compound & space group & functional & valence-band separation E_v1 − E_v2 [eV] \\
\hline
SbAsTeSe₂ & R3m, rhombohedral & r2SCAN+rVV10 & 1.33 \\
PtO₂ & R3̄m, rhombohedral & r2SCAN+rVV10 & 1.17 \\
LiTaS3 & C2/m & r2SCAN & 0.01 \\
K₃Pr₂HoO₆ & C2/m, monoclinic & r2SCAN & 0.00 \\
RaBe₃O₄ & P6̄2c, hexagonal & r2SCAN & 0.12 \\
KTl₂GaI₄ & P2/m, monoclinic & r2SCAN+rVV10 & 1.02 \\
C₁₃H₁₅Cl₂NO₃Ru & P1̄, triclinic & r2SCAN+rVV10 & 0.01 \\
CsPaMoO₆ & Imma, orthorhombic & r2SCAN & 0.00 \\
Rb₂PbSnBi₂ & P3m1, trigonal & r2SCAN+rVV10 & 0.32 \\
CaAgAsO₄ & Cmcm, orthorhombic & r2SCAN & 0.00 \\
chalcopyrite BeSnN₂ & - & r2SCAN & 0.00 \\
Ba5Te4Se & Immm & r2SCAN+rVV10 & 0.00 \\